zinc-blende GaAs (F-43m), Cr on Ga's site, charge 0, spin 3/2, about C3v symmetry, nucleus: Ga with 4 As at 2.44 to 2.46 Å, 3.97 Å from the atom with the most spin, mean of 3 alike by DD-PBE0 on HSE06 geometries (remark: the isotropic part lacks core polarization) => isotropic ⁶⁹Ga hyperfine coupling a 19.2 MHz, axial ⁶⁹Ga hyperfine coupling b (A∥ = a + 2b) -0.23 MHz
wurtzite GaN, Zn_Ga–Ca_Ga pair, charge -1, spin 1/2, about Cs symmetry, nucleus: Ga with 4 N at 1.94 to 1.95 Å, 3.35 Å from the atom with the most spin by DD-PBE0 on HSE06 geometries (remark: the isotropic part lacks core polarization) => isotropic ⁶⁹Ga hyperfine coupling a -8.37 MHz, axial ⁶⁹Ga hyperfine coupling b (A∥ = a + 2b) 0.48 MHz
β-Ga2O3, H_i–Ca_Ga pair, charge +1, spin 1/2, on the Ga site with 6 O at a mean 2.00 Å, about C1 symmetry, nucleus: Ga with 6 O at 1.94 to 2.07 Å, 4.39 Å from the atom with the most spin by HSE06 (remark: the isotropic part lacks core polarization) => isotropic ⁶⁹Ga hyperfine coupling a -9.81 MHz, axial ⁶⁹Ga hyperfine coupling b (A∥ = a + 2b) 0.79 MHz
InGaZnO4 (P2/m, No. 10), N_O–N_O pair, Ga and Zn ordered in rows, charge +1, spin 1/2, on the O site with 2 Ga and 2 Zn at a mean 1.99 Å and the O site with 2 Ga and 2 Zn at a mean 1.99 Å, about C2h symmetry, nucleus: Ga with 5 O at 1.88 to 2.16 Å, 3.55 Å from the atom with the most spin, mean of 4 alike by PBEsol on HSE06 geometries (remark: the isotropic part lacks core polarization) => isotropic ⁶⁹Ga hyperfine coupling a -3.53 MHz, axial ⁶⁹Ga hyperfine coupling b (A∥ = a + 2b) 0.32 MHz
zincblende Si0.5Ge0.5, Va_Si–Ga_Si pair, an ordered alloy, charge 0, spin 1/2, about C1 symmetry, nucleus: Ga with 4 Ge at 2.42 to 2.56 Å, part of the defect, 4.38 Å from the atom with the most spin by r2SCAN on HSE06 geometries (remark: rough, as it's sensitive to the k-mesh; the isotropic part lacks core polarization; in a test radical the isotropic part was over 25% off the all-electron value) => isotropic ⁶⁹Ga hyperfine coupling a -6.99 MHz, axial ⁶⁹Ga hyperfine coupling b (A∥ = a + 2b) 2.34 MHz
zincblende GaP, Te_P–O_P pair, charge +1, spin 1/2, about C1 symmetry, nucleus: Ga with 1 O at 1.95 Å, 2 P at 2.34 to 2.37 Å and 1 Te at 2.67 Å, 3.76 Å from the atom with the most spin by DD-PBE0 on HSE06 geometries (remark: this charge is never the stable one; the isotropic part lacks core polarization) => isotropic ⁶⁹Ga hyperfine coupling a 141 MHz, axial ⁶⁹Ga hyperfine coupling b (A∥ = a + 2b) 5.30 MHz